First-principles data

crystal	space group	case	theory	remark	result
orthorhombic RbAu2AsS4	I222, no. 23	-	DFT-PBEsol	-	hole mass (harmonic mean over directions) 0.591 m_e; shear modulus (Hill average) 6.11 GPa; Young's modulus (Hill average) 16.40 GPa; Poisson's ratio (Hill average) 0.342; longitudinal speed of sound in a polycrystal 2.172 km/s
rhombohedral SrMgBiI	R-3m, no. 166	-	HLE17	-	hole mass (harmonic mean over directions) 0.403 m_e
monoclinic ordered In0.3Ga0.1Al0.6As0.6Sb0.4	C2, no. 5	-	DFT-r2SCAN	-	hole mass (harmonic mean over directions) 0.173 m_e; energy of mixing from Ga2Al3As3Sb2 and In2Al3As3Sb2 in the I-4m2 structure 0.574 meV/atom
monoclinic CsPdBr3	C2/m, no. 12	-	DFT-r2SCAN	-	hole mass (harmonic mean over directions) 2.168 m_e
hexagonal ordered InTe0.5Se0.5	P63mc, no. 186	nanosheet, 2-layer	r²SCAN+D3(BJ)	-	hole mass (harmonic mean over directions) 2.394 m_e
monoclinic ordered In0.2Ga0.6Al0.2P	Cm, no. 8	-	DFT-PBEsol	-	hole mass (harmonic mean over directions) 0.386 m_e; shear modulus (Hill average) 46.20 GPa; Young's modulus (Hill average) 116.5 GPa; Poisson's ratio (Hill average) 0.260; Vickers hardness (empirical estimate) 6.976 GPa
tetragonal MgWO4	I41/a, no. 88	-	DFT-HSE06	doubtful	hole mass (harmonic mean over directions) 1.713 m_e
monoclinic Pb4O2SBr2	C2/m, no. 12	-	DFT-r2SCAN	-	hole mass (harmonic mean over directions) 1.266 m_e